| Crystal | Symmetry | Theory | Result | measured |
|---|---|---|---|---|
| Mg2TiGeO6 | R3 | rigid-ion Morse (force field) | C44 59.88 GPa; ν (Hill average) 0.292; speed of sound (longitudinal, polycrystalline) 8.191 km s⁻¹; transverse sound velocity v_t of the polycrystalline aggregate 4.437 km s⁻¹; θ_D from the mean sound velocity 678.8 K | - |
| bct silicon | I4/mmm | Tersoff (force field) | C44 42.68 GPa; ν (Hill average) 0.309; H_V (empirical estimate) 5.901 GPa; speed of sound (longitudinal, polycrystalline) 8.030 km s⁻¹; transverse sound velocity v_t of the polycrystalline aggregate 4.223 km s⁻¹; θ_D from the mean sound velocity 507.3 K | Si (3-layer polytype, Fd-3m): Debye temperature = 625 K (calorimetric, fitted where Cm = half of 3R); Si (Fd-3m): Poisson's ratio = 0.23 (substrate, approximate), longitudinal speed of sound = 8.43 km/s (approximate), transverse speed of sound = 5.35 km/s (298 K, isotropic average from elastic moduli); Si (cubic, Fd-3m): Knoop hardness = 1150 kgf/mm² (298 K) |
| hexagonal Cd4Ga2O7 | P6_3/mmc | SevenNet-l3i5 (machine-learned potential) | C44 15.73 GPa; ν (Hill average) 0.451 | - |
| tetragonal BaBi2Pb | P4/mmm | PET-OMat-S (machine-learned potential) | C44 19.05 GPa; ν (Hill average) 0.368; speed of sound (longitudinal, polycrystalline) 2.351 km s⁻¹; transverse sound velocity v_t of the polycrystalline aggregate 1.074 km s⁻¹; θ_D from the mean sound velocity 110.6 K | - |